Simulation summary

Compound & Symmetry & Case & Functional & Remark & Highest Γ-point phonon frequency [1/cm] \\
\hline
rhombohedral scandium silver selenide ScAgSe2 & No. 160 & +3% axial strain in the [0001] direction & r²SCAN & without LO-TO splitting & 282 \\
orthorhombic tin lead germanide SnPbGe2 & No. 26 & ε_biax = -1.6% in the (001) plane & PET-OMAD-S (machine-learned potential) & without LO-TO splitting & 220 \\
MgNa2SnTe4 & I-4 & on the lattice of MgAg2SnTe4 & SevenNet-l3i5 (machine-learned potential) & without LO-TO splitting & 238 \\
wurtzite cadmium(II) selenide & No. 186 & ε_biax = -2% in the (10-10) plane & r²SCAN & without LO-TO splitting & 191 \\
cubic PdGeTe & No. 216 & - & SevenNet-l3i5 (machine-learned potential) & without LO-TO splitting & 103 \\
Y3Zr & Pm-3m & - & r²SCAN & without LO-TO splitting & 149 \\
Mg2Hg4Se5S & Cm & -0.75% biaxial strain in the (100) plane & HSE & without LO-TO splitting & 339 \\
tetragonal tantalum nitride Ta4N3 & No. 139 & +2.4% [001] uniaxial strain, lateral dimensions fixed & HSE & without LO-TO splitting & 574 \\
trigonal Cd3HgSTe3 & No. 156 & -1% axial strain in the [11-20] direction & GGA-PBEsol & without LO-TO splitting & 264 \\
tetragonal Rb2GeF4Br2 & No. 139 & ε_biax = +2.25% in the (100) plane & r²SCAN & without LO-TO splitting & 582 \\
CuAl2-type In2Cu & - & under +3% shear between [001] and [100] & HSE & without LO-TO splitting & 168 \\
BaTiAs2O8 & P-3 & - & GGA-PBEsol & without LO-TO splitting & 915 \\
trigonal Zn3Hg3Se5Te & No. 156 & - & GGA-PBEsol & without LO-TO splitting & 223 \\
Sr2Cu2ZnO2Se2 & I4/mmm & - & r²SCAN & without LO-TO splitting & 502 \\
trigonal B3As2Sb & No. 156 & ε_biax = -0.75% in the (10-10) plane & r²SCAN & without LO-TO splitting & 711 \\
orthorhombic Ta-Al-Pt compound TaAlPt3 & No. 63 & at the lattice parameters of TaAlRu3 & SevenNet-0 (machine-learned potential) & without LO-TO splitting & 312 \\